Computed values

Co$_2$ZrTi$_2$ [I4/mmm] by DFT-r2SCAN (remark: doubtful: it includes the strain energy of another functional's geometry) → E$_{form}$ 0.12 eV/atom